{"compound": "SrYIr4", "space_group": "F-43m", "system": "neutral Ir-on-Y antisite, 24-atom cell, from the pure elements", "method": "r2SCAN+D3(BJ)+SOC", "energy of formation [eV]": 4.93}
{"compound": "monoclinic ordered In0.75Ga0.25P0.5Sb0.5", "space_group": "Pm, #6", "system": "neutral In vacancy (site 1 of 3), 32-atom cell, chemical potentials of the pure elements", "method": "HSE06 hybrid DFT", "remark": "doubtful: it includes the strain energy of another functional's geometry", "energy of formation [eV]": 2.05}
{"compound": "triclinic Y5TeSe5", "space_group": "P-1, #2", "system": "neutral Kr interstitial defect, 33-atom cell, chemical potentials of the pure elements", "method": "r2SCAN meta-GGA", "energy of formation [eV]": 2.36}
{"compound": "Al6As5Sb", "space_group": "R3", "system": "neutral Sb-on-As antisite (site 2 of 3), 48-atom cell, from the pure elements", "method": "optB86b-vdW", "remark": "doubtful: it includes the strain energy of another functional's geometry", "energy of formation [eV]": 0.84}
{"compound": "Ru3IrCu2Al6", "space_group": "P4/mmm", "system": "neutral Al vacancy (next to 6 Al, 4 Cu and 4 Ir), 48-atom cell, from the pure elements", "method": "BEEF-vdW", "remark": "doubtful: it includes the strain energy of another functional's geometry", "energy of formation [eV]": 1.27}
{"compound": "trigonal ordered Sr0.5Ca0.5ZnSi", "space_group": "P-3m1, #164", "system": "neutral antisite Ca on the Zn sublattice, 24-atom cell, chemical potentials of the pure elements", "method": "SevenNet-0 (machine-learned potential)", "energy of formation [eV]": 1.30}
{"compound": "triclinic ordered In0.2Ga0.6Al0.2Sb", "space_group": "P1, #1", "system": "neutral antisite Al on the Ga sublattice (site 1 of 3), 30-atom cell, chemical potentials of the pure elements", "method": "r2SCAN meta-GGA", "remark": "doubtful: it includes the strain energy of another functional's geometry", "energy of formation [eV]": -0.08}
{"compound": "tetragonal Y-Au-Zn compound Y3AuZn2", "space_group": "P4/mmm, #123", "system": "neutral Zn vacancy, 24-atom cell, chemical potentials of the pure elements", "method": "PET-OMat-S (machine-learned potential)", "energy of formation [eV]": 1.37}
{"compound": "trigonal Cd4HgZnS6 (cadmium mercury zinc sulfide)", "space_group": "P3m1, #156", "system": "neutral Cd vacancy (site 4 of 4), 36-atom cell, chemical potentials of the pure elements", "method": "r2SCAN+D3(BJ)-ATM", "energy of formation [eV]": 4.28}
{"compound": "rhombohedral Ba-Ag-Zn compound BaAgZn2", "space_group": "R3m, #160", "system": "neutral Zn vacancy (site 1 of 2), 32-atom cell, chemical potentials of the pure elements", "method": "r2SCAN meta-GGA", "energy of formation [eV]": 0.99}
{"compound": "orthorhombic ordered Ge0.0625Si0.9375", "space_group": "Pmm2, #25", "system": "neutral Si vacancy (site 7 of 11), 32-atom supercell, Ge-rich conditions", "method": "DFT (PBEsol)", "energy of formation [eV]": 3.43}
{"compound": "TiPt4S10", "space_group": "P-3m1", "system": "neutral S vacancy (site 4 of 5), 45-atom cell, from the pure elements", "method": "HSE06+D3(BJ)", "remark": "doubtful: it includes the strain energy of another functional's geometry", "energy of formation [eV]": 2.59}